Calculated properties

LaMnSiN (#129) | DFT-PBEsol | second-order elastic constant C13 99.40 GPa | second-order elastic constant C33 294.4 GPa | second-order elastic constant C44 74.49 GPa | maximum site-projected spin moment 1.500 μ_B | magnetocrystalline anisotropy energy (positive for an easy axis) 0.018 meV atom⁻¹ | K_u 0.187 MJ/m³